Simulation summary

| Compound | Symmetry | Case | Method | Remark | Result | observed |
|---|---|---|---|---|---|---|
| o-HfO<sub>2</sub> | Pca2<sub>1</sub>, orthorhombic | In<sub>i</sub> diffusion, path: the lowest for long-range travel along one line, charge +1 | r2SCAN | a rival form or path lies close; not checked against measurements | lowest principal component of the activation elastic dipole tensor, transition state minus the orientation average of the ground state (positive if the crystal expands) -3.6 eV; middle eigenvalue of ΔP = P<sub>saddle</sub> − ⟨P<sub>ground</sub> state⟩, with ⟨ ⟩ the average over orientations (positive for lattice expansion) 3.1 eV; largest principal value of the saddle-point elastic dipole tensor relative to the orientationally averaged ground-state dipole tensor (positive for lattice expansion) 20.6 eV | - |
| gas-phase reaction of Pt(CH<sub>3</sub>)<sub>2</sub>(CO) with NH<sub>3</sub> giving the oxidative-addition product PtH(CH<sub>3</sub>)<sub>2</sub>(NH<sub>2</sub>)(CO) | - | - | ωB97X-D3(BJ) | a species has a lower, rearranged form | product N-H distance for the bond that was broken 3.35 Å; BO_Mayer(N–H) of the broken bond in the product 0.07; length of the new platinum–nitrogen bond in the reaction product 1.97 Å; Mayer bond order of the new Pt-N bond in the product 0.92; length of the new platinum–hydrogen bond in the reaction product 1.54 Å; Mayer bond order of the new Pt-H bond in the product 0.84 | - |
| Rh(243) | Fm-3m, cubic | miscut from (111), without reconstruction | PBEsol | not checked against measurements | work function 4.92 eV | Rh (fcc, Fm-3m): work function = 4.8 eV (photoelectric) |
| aqueous-phase deprotonation step [Ru(OH)<sub>3</sub>(H<sub>2</sub>O)<sub>3</sub>] → [Ru(OH)<sub>4</sub>(H<sub>2</sub>O)<sub>2</sub>]⁻ + H⁺ | - | - | ωB97M-V/SMD//B3LYP-D4 with no outer waters and a literature proton hydration energy | this method missed its lab check; the method's mean absolute error on like measurements is 4.1 log units | pKa (25 °C) 10.3; ΔG° of reaction at 25 °C 59.0 kJ mol⁻¹ | - |
| gas-phase dissociative ionization e⁻ + AlCl2(OtBu) → AlCl(OtBu) + Cl⁺ + 2 e⁻ | - | - | r2SCAN-D4//ωB97X-D3(BJ) | not checked against measurements | 0 K thermochemical threshold energy 17.98 eV | - |
| InN | - | interstitial Ta (Ta<sub>i</sub>), at Δμ(Ta) = -3.05 eV vs. the element | r2SCAN with HSE06 band edges | an unsure finite-size correction; a lower state may be missing; not checked against measurements | formation energy in the +5 charge state with the Fermi level at the valence band maximum 0.08 eV; midgap formation energy 1.77 eV | - |
| monoclinic ZrO<sub>2</sub> | P2<sub>1</sub>/c, monoclinic | Al-H pair (Al<sub>Zr</sub>–H<sub>i</sub>), charge -2, atom: Al with 5 O at 1.86 to 2.04 Å, part of the defect | r2SCAN | - | QTAIM atomic charge of Al in the ground state 2.51 e | - |
| low-density non-crystalline InGaZnO<sub>4</sub> (mass density 5.24 g/cm³) | - | O atom (neighbours Ga at 1.82 Å (which has 3 O), Zn at 1.92 Å (4 O), In at 2.24 Å (6 O); 1.96 Å from the defect) at an O vacancy (charge +1; the missing O was bonded to 1 Ga and 2 Zn; nearest metals Ga at 1.5 Å, Zn at 1.8 Å, Zn at 2.1 Å, Zn at 3.4 Å and Ga at 3.6 Å) | LAK on r2SCAN geometries | not checked against measurements; a learned potential made the glass; this form is never the stable one in HSE06 | contact hyperfine parameter for O-17 -50.9 MHz; principal ¹⁷O HFCC (smallest in magnitude) -38.1 MHz; principal ¹⁷O hyperfine coupling constant of intermediate magnitude -38.7 MHz; oxygen-17 principal hyperfine parameter A of largest magnitude -76.0 MHz | - |
| monoclinic HfO2(010) between TiN(001) electrodes | - | Hf atom (bonded to 6 O at 1.96 to 2.25 Å and 1 N at 2.88 Å; 2.8 Å from the defect's centre; 2.8 Å into the monoclinic HfO2(010) from the electrode's outer plane) at an O vacancy (2.0 Å into the monoclinic HfO2(010) from the electrode's outer plane) in a stack | r2SCAN ΔSCF | atoms' shifts narrowly missed their lab check; one small model of the interface; the stack has a lower, rebuilt form; the oxide's binding energies are probably too high | Hf 4f binding energy relative to gas-phase HfF<sub>4</sub> (solid referenced to the Fermi level, gas to the vacuum level) -8.57 eV | - |
| model SiOCH: methylated a-SiO<sub>2</sub>, 2.8 Si-CH<sub>3</sub> nm⁻², 1.4 OH nm⁻² | - | reaction MoOF4 → MoOF3* + F* (opening one of the surface's Si-O bonds), 1.45 nm² surface unit cell, gas-phase pressure of 10 Pa | transition-state theory on r2SCAN+rVV10 | this method missed its lab check on sticking probabilities; a higher saddle may lie on the way; one patch of a glass that a learned potential made; the product can fall back, so it assumes a further step that takes 1 s; the slab may have a lower form; with estimated vibrations | log10 of the net turnover frequency in s⁻¹ at 150 °C, neglecting competing reactions -12.1; log10 of the net turnover frequency in s⁻¹ at 250 °C, neglecting competing reactions -12.5; log10 of the net turnover frequency in s⁻¹ at 350 °C, neglecting competing reactions -12.7; log10 of the net turnover frequency in s⁻¹ at 450 °C, neglecting competing reactions -12.8 | - |
| aqueous-phase reaction between H<sub>2</sub>O<sub>2</sub> and GeF(SiH<sub>3</sub>)<sub>3</sub> forming H<sub>2</sub>O and GeF(SiH<sub>3</sub>)<sub>2</sub>(OSiH<sub>3</sub>) | - | 1 M undissociated species in pure water, implicit solvent only | ωB97M-V/SMD//B3LYP-D4 | checked against only a few measurements | free energy of reaction ΔG<sub>r</sub> (T = 25 °C) -439.1 kJ mol⁻¹; electronic energy of reaction -454.3 kJ mol⁻¹ | - |
| surface site with coordination number 5 on α-AlF<sub>3</sub>(01-12) | - | ligand transfer F* + AlCl(CH3)2 → CH3* + AlFCl(CH3), which hands CH3 to a top Al atom (originally bonded to 5 F), 1.92 nm² supercell | r2SCAN+rVV10 | the saddle may be that of another motion | Bader charge of the reacting F atom at the transition state -0.91 e; Bader charge of the reacting C atom at the transition state -0.68 e | - |
| gaseous BH2Me⁺ | - | doublet, cation of: methylborane | ωB97X-D3(BJ) | - | E<sub>ZPE</sub> 1.410 eV; lowest harmonic vibrational frequency 317 1/cm; highest vibrational frequency in the harmonic approximation 3220 1/cm | - |
| the gas-phase dissociative ionization e⁻ + SnH2(NMe3) → SnH2⁺ (as loosely held pieces) + NMe3 + 2 e⁻ | - | - | ωB97M-V//ωB97X-D3(BJ) | not checked against measurements | 0 K thermochemical threshold energy 8.74 eV | - |
| Ru at the Cu(111)/TiN(111) coincidence interface with N-terminated TiN | - | area per solute 0.66 nm², supercell with 4:3 surface cells, rotation angle 30°, in-plane strains in TiN of -2.4% and -2.4% | PBEsol | the same calculation in r2SCAN missed its lab check; an idealized interface, with no sites tried inside the TiN; the two sides sheared, so it depends on the coverage | Rice-Wang change in work of separation per solute atom, solute on the Cu fracture surface (negative if embrittling) 0.35 eV | - |
| CF2 adsorbed on hydroxylated hexagonal La2O3(0001), with 10.0 OH per nm² | - | coverage 0.83 per nm², intact | r2SCAN+rVV10 | one of several forms of this termination; the surface is metastable, as it has a lower form; at best metastable, as a reacted form is lower in r2SCAN+rVV10; a bond of the surface opens | Bader charge on the adsorbate (net, positive for electron loss) -0.19 e; ΔE<sub>vac</sub> on adsorption 0.52 eV | - |
| Si-Si bond cleavage in Si(OH)<sub>3</sub>-SiH<sub>3</sub> (a cluster model of silicon) by HF<sub>2</sub>⁻ in aqueous solution | - | 1 M etchant, 4 more waters treated explicitly, associative channel | ωB97M-V/SMD//B3LYP-D4 | this method missed its lab check | E<sub>el</sub>(reactant complex) − E<sub>el</sub>(separated reactants) -57.1 kJ mol⁻¹; electronic energy of TS1 (Si–F bond formation) relative to the isolated reactants -26.2 kJ mol⁻¹; relative electronic energy of the adduct intermediate (separated reactants set to zero) -35.5 kJ mol⁻¹; electronic energy of the second transition state relative to the separated reactants (Si-Si breaks and 3 H transfers) -2.5 kJ/mol; electronic energy of the product complex relative to the isolated reactants -170.5 kJ mol⁻¹ | - |
| H_i defect in amorphous In-Zn oxide, cation ratio In:Zn = 5:1 | - | -1 charge state, OH with O bonded to In×3 (2.28/2.29/2.45 Å), d(H···O) = 1.64 Å to the next O | r2SCAN | a learned potential made the glass; this method's wavenumbers just missed their lab check | calculated harmonic O-H stretch frequency 3092 1/cm; bond length d(O-H) 0.996 Å; net Bader charge of H 0.61 e | - |
| tetragonal MoSi<sub>2</sub>(110) surface (Mo/Si-terminated) containing one W-on-Si point defect at a depth of 4.5 Å | - | - | rev-vdW-DF2 | this method missed its lab check on pure metals | energy to replace one silicon atom with tungsten using the elemental solids as reservoirs 3.18 eV | - |
| the reaction Ru(C6H6)(tmm)(g) + 11 O3(g) → Ru(s) + C6H6(g) + 4 CO2(g) + 11 O2(g) + 3 H2O(g) | - | tmm: trimethylenemethane | rev-vdW-DF2 | this method missed its lab check, putting depositions too far uphill | ΔE<sub>rxn</sub> (electronic) -39.07 eV; reaction free energy at 200 °C with each gas at 1 bar -43.71 eV; reaction free energy at 300 °C with each gas at 1 bar -44.72 eV; reaction free energy at 400 °C with each gas at 1 bar -45.70 eV | - |
| Nb | Im-3m, cubic | substitutional Pt (Pt<sub>Nb</sub>) | LAK + defect scattering theory | - | specific residual resistivity (dilute limit) 2.60 μΩ cm per at.% | - |
| Cl-loss channel forming YCl<sub>2</sub>(AsH<sub>3</sub>)⁻ in DEA to gaseous YCl<sub>3</sub>(AsH<sub>3</sub>) | - | - | B2GP-PLYP-D3(BJ)//ωB97X-D3(BJ) | not checked against measurements; a ground state's spin is unsure | 0 K thermochemical threshold energy 4.50 eV | - |
| PtIn | C2/m | r2SCAN structure, axes b < c < a | HSE06 + Boltzmann transport with a constant mean free path | not checked against measurements | transverse orbital magnetoresistance Δρ/ρ at Bλ = 100 T nm (averaged over three axes) 2.4 %; transverse orbital magnetoresistance Δρ/ρ at Bλ = 1000 T nm (averaged over three axes) 57 %; ordinary (orbital) longitudinal magnetoresistance averaged over three axes at a field–mean-free-path product of 100 T nm 1.4 %; ordinary (orbital) longitudinal magnetoresistance averaged over three axes at a field–mean-free-path product of 1000 T nm 29 % | - |
| the reaction CHOH* → HCO* + H* on Si-terminated C54-TiSi2(111) | - | - | rev-vdW-DF2 | this method missed its lab check | forward barrier E<sub>a</sub>,fwd, referenced to the adsorbed reactant 0.53 eV | - |
| amorphous In-Zn oxide (In:Zn = 1:5) | - | O atom (bonded to 1 In and 3 Zn; 3.15 Å from the defect) at interstitial H (charge +1; as a hydroxyl; nearest metals Zn at 2.5 Å, Zn at 2.5 Å, Zn at 2.6 Å, Zn at 2.7 Å and Zn at 2.8 Å) | r2SCAN | not checked against measurements; a learned potential made the glass; includes a lasting rearrangement of the glass; without the cell's charged background, about 0.2 eV higher per unit of positive charge; with the core hole its sign may differ | initial-state contribution to the O 1s binding energy shift from the average over O atoms in the defect-free film 0.14 eV; initial-state O 1s core-level binding energy shift relative to the same atom in the defect-free structure 0.13 eV | - |
| In-Ga-Zn oxide (amorphous, 1:1:4 metal atomic ratio) | - | Ga atom (bonded to 4 O; 3.74 Å from the defect) at an O vacancy (charge 0; the missing O was bonded to 2 In and 2 Zn; nearest metals In at 1.8 Å, In at 2.2 Å, Zn at 2.4 Å, Zn at 3.0 Å and Zn at 3.4 Å) | r2SCAN | not checked against measurements; a learned potential made the glass; it may ionize in a larger cell; with the core hole its sign may differ | initial-state contribution to the Ga 1s binding energy shift from the average over Ga atoms in the defect-free film -0.05 eV; initial-state Ga 1s core-level binding energy shift relative to the same atom in the defect-free structure 0.15 eV | - |
| 4H-SiC | P6<sub>3</sub>mc, hexagonal | F-vacancy pair (F<sub>C</sub>–V<sub>Si</sub>), h site of C, k site of Si, net magnetization 0 μB in the -1 charge state and 1 μB in the -2 charge state, -2 charge state in a metastable structure | r2SCAN | - | ΔQ in the one-dimensional configuration coordinate diagram (-1/-2) 1.70 amu^½ Å; maximum atomic displacement between charge states -1 and -2 0.34 Å | - |
| a 5-layer stack of MoS2 in AbA BcB CaC BcB AbA stacking | - | sites lettered from the bottom, anions in capitals | LDA | not checked against measurements; the LDA lacks long-range dispersion | E<sub>b</sub> per interface 12.60 meV Å⁻² | - |
| free pair of neutral beryllium and hafnium atoms | - | lowest state found, classical two-body scattering using the repulsive portion of V(R), COM collision energy | scalar-relativistic r2SCAN | not checked against measurements | transport cross section at 100 eV 2.35 Å²; transport cross section at 300 eV 1.31 Å²; transport cross section at 1000 eV 0.610 Å²; transport cross section at 3000 eV 0.269 Å² | - |
| PtAl2 | Fm-3m | 0.2 at.% excess Al | r2SCAN + dilute-defect thermodynamics | this method missed its lab check on diffusion in compounds; a lower path may exist | Q<sub>eff</sub> (E<sub>f</sub> + E<sub>m</sub>) for diffusion via Pt vacancies at 300 °C 3.66 eV; Q<sub>eff</sub> (300 °C, Al antisite-vacancy pair, formation + migration) 3.02 eV; Q<sub>eff</sub> (300 °C, Pt antisite-vacancy pair, formation + migration) 7.59 eV | - |
| solution-phase equilibrium [Pb(NH<sub>3</sub>)(H<sub>2</sub>O)<sub>5</sub>]²⁺ ⇌ [Pb(NH<sub>3</sub>)(OH)(H<sub>2</sub>O)<sub>2</sub>]⁺ + H⁺ + 2 H<sub>2</sub>O (solvent: water) | - | - | ωB97M-V/SMD//B3LYP-D4 with 12 explicit outer waters | this method missed its lab check; the method's mean absolute error on like measurements is 1.6 log units | pKa (25 °C) 7.3; ΔG° of reaction at 25 °C 41.8 kJ mol⁻¹ | - |
| [CoF<sub>2</sub>(OH)(H<sub>2</sub>O)<sub>3</sub>]- in aqueous media | - | octahedral structure, 2S + 1 = 4 | ωB97M-V/SMD//B3LYP-D4 with 12 explicit outer waters | - | total IAO charge on the outer water molecules -0.36 e | - |